Simulation summary

crystal & symmetry & case & theory & remark & work function Φ [eV] \\
\hline
RhNi & I41/amd & (100) surface, 9.0 Å film & r2SCAN meta-GGA & doubtful: the cells may be in different spin or electronic states, so their differences needn't come from the stated change & 5.06 \\
TaNi5 & C2/m & (100) surface, 15.2 Å film & HSE12s & - & 4.45 \\
YPtZnAl$_2$ (1 0 0) surface & I4mm, No. 107 & 8.2 Å film & DFT (PBEsol) & - & 4.24 \\
Ba$_4$AsSe$_2$ (0 1 0) surface & Cmcm, No. 63 & 15.1 Å film & HSE06 hybrid DFT & - & 2.36 \\
AgSn$_2$Bi (1 0 0) surface & P2$_1$/m, No. 11 & 7.9 Å film & DFT (PBEsol) & - & 4.05 \\
Mg$_3$ZnAl$_3$Ge$_2$ (10$\bar{1}$0) surface & P$\bar{6}$2m, No. 189 & 17.5 Å film & DFT (PBEsol) & - & 3.82 \\
AgInSn$_2$ (1 1 0) surface & P4/mmm, No. 123 & 7.0 Å film & r2SCAN meta-GGA & doubtful & 4.30 \\
PdAgSn$_4$ (1 0 1) surface & P4/mmm, No. 123 & 15.1 Å film & r2SCAN meta-GGA & - & 4.28 \\
Ge$_2$Bi$_2$Se$_5$ & - & $\mathrm{Br_{Se}}$ center (next to 3 Bi) in a sheet, 5% Br & r2SCAN meta-GGA & doubtful: the cells may differ in a second way, such as a distortion that only some of them made, so their differences needn't come from the stated change & 4.23 \\
Ta$_4$MoC$_4$ (1 0 0) surface & I4/m, No. 87 & 13.8 Å film & r2SCAN meta-GGA & - & 3.61 \\
Ir$_2$PdSi$_2$ (1 0 0) surface & P4/mbm, No. 127 & 14.0 Å film & HSEsol+SOC & - & 5.12 \\
Zr$_2$TiAl$_3$ (10$\bar{1}$0) surface & P6$_3$/mmc, No. 194 & 4.7 Å film & HSE06 hybrid DFT & - & 3.83 \\
Ti$_6$In$_2$N (10$\bar{1}$0) surface & P$\bar{3}$m1, No. 164 & 5.1 Å film & HSE06 hybrid DFT & - & 4.10 \\
W5Si3-type V$_5$Si$_3$ (1 0 1) surface & - & 8.4 Å film & HSE06 hybrid DFT & - & 4.30 \\
Ta$_3$W$_2$Ru (1 0 1) surface & P4/mmm, No. 123 & 12.1 Å film & HISS+SOC & - & 3.85 \\
Hf2VC3 & I4/mmm & (110) surface, 6.7 Å film & DFT (PBEsol) & - & 3.73 \\